DFT results

formula  system  method  remark  result
bare Mo(110)  reaction Mo(PhEt)2 → Mo(PhEt)* + PhEt* (Mo(PhEt)2 = bis(ethylbenzene)molybdenum) at a full inhibitor layer of bis(dimethylamino)dimethylsilane (bound by SiMe2(NMe2)2 → SiC6H17N2* + ½ H2; 2.0 per nm²), 1.54 nm² cell  r²SCAN+rVV10  not checked against measurements; a higher saddle may lie on the way; from a constrained structure, not a true saddle; the inhibitors move aside, over an unknown barrier  transition-state energy relative to the adsorbed state 3.82 eV
hydroxylated bixbyite In2O3(111), with 3.4 bridging OH per nm²  reaction O-H* + Si2Cl6 → O-Si(SiCl3)Cl2* + HCl (first ligand exchange; SiCl3 = trichlorosilyl), 1.78 nm² cell  RPBE//r²SCAN+rVV10  r2SCAN+rVV10 missed its lab check on barriers; other bonds change too  forward reaction barrier from the adsorbed state 0.64 eV; transition-state energy relative to the separated reactants 0.83 eV; overall kinetic barrier for reaction and desorption (largest cumulative climb between any state and a later one) 0.83 eV
Si(100)-(2×1), with one H on each dimer atom  etch step (*Si)2(*SiH)SiF + H2O(g) → (*Si)2SiF(OH) + *SiH2 (H2O breaking the Si-Si dimer bond), 1.18 nm² cell  HSE06-D3(BJ)//r²SCAN+rVV10  r2SCAN+rVV10 missed its lab check on barriers  intrinsic barrier from the adsorbed state 1.09 eV; transition-state energy relative to the separated reactants 0.85 eV; activation barrier in the reverse direction 1.84 eV; overall energy barrier (largest energy rise from any state to any later state) 1.09 eV
β-Si3N4(0001) with 6.0 NH2 and 6.0 NH per nm²  etch step (*N)2(*NH)Si(CF3) + HCl(g) → (*N)2(*NH)SiCl + CHF3(g) (HCl replacing CF3), 1.50 nm² cell  RPBE//r²SCAN+rVV10  r2SCAN+rVV10 missed its lab check on barriers  ΔE‡ relative to the adsorbed reactants 2.25 eV; transition-state energy relative to the separated reactants 2.25 eV; backward barrier from the surface-bound products 3.55 eV
amorphous SiO2 with 4.1 OH per nm²  etch step (*O)SiF3 + HF(g) + NH3(g) → *OH + NH3(g) + SiF4(g) (HF breaking the last Si-O back bond, with NH3 as the proton's relay; once the site has reacted with 2 HF), at a site where one Si atom starts bonded to F at 1.56, F at 1.57, F at 1.57, O at 1.60 Å, 1.45 nm² cell  HSE06-D3(BJ)//r²SCAN+rVV10  r2SCAN+rVV10 missed its lab check on barriers; one patch of a glass that a learned potential made; one site of one small amorphous model; the surface is metastable, as it has a lower form  E_TS − E_intermediate 0.54 eV; transition-state energy relative to the separated reactants -0.94 eV; E_a,reverse relative to an intermediate 0.54 eV; overall barrier height with desorption, max(E_j − E_i) for state j after state i 1.31 eV
bare Rh(111) facet  reaction Me* + H* → CH4 (ligand's removal by adsorbed hydrogen; following CH4 → Me* + H*), 0.99 nm² cell  RPBE//r²SCAN+rVV10  not checked against measurements; its electronic state is in doubt; r2SCAN+rVV10's magnetism here may be an artefact; the reference surface isn't in its lowest form  energy barrier 0.38 eV; backward barrier from the adsorbed products 0.86 eV
TiN(111), with a full layer of O in the places of the next N, and H on one O in three  reaction O-H* + Mo(cht)(CO)3 → O-Mo(CO)3(cht·H)* (Mo(cht)(CO)3 = tricarbonyl(cycloheptatriene)molybdenum), 0.93 nm² cell  optB88-vdW//r²SCAN+rVV10  r2SCAN+rVV10 missed its lab check on barriers; a higher saddle may lie on the way; a lower path may exist; crowded by its periodic images  transition-state energy relative to the adsorbed state 1.36 eV; transition-state energy relative to the separated reactants 0.30 eV
bare W(110)  reaction PhSH → S* + C6H5* + H* (in which further bonds part too; PhSH = benzenethiol), 1.13 nm² cell  optB88-vdW//r²SCAN+rVV10  r2SCAN+rVV10 missed its lab check on barriers; a lower path may exist  transition-state energy relative to the adsorbed state 0.33 eV; transition-state energy relative to the separated reactants -2.60 eV